DFT results

| Formula | Case | Theory | Remark | Al–C bond distance in the adsorbate [angstrom] | Al–Cl bond distance in the adsorbate [angstrom] |
|---|---|---|---|---|---|
| Al(CH₃)₂Cl on the Al/Sc-terminated (111) surface of Al₃Sc at an initial Cl coverage of 8.6 atoms nm⁻² | surface cell area 1.16 nm² | rev-vdW-DF2 | an adsorbed state may be short-lived | 1.95 | 2.13 |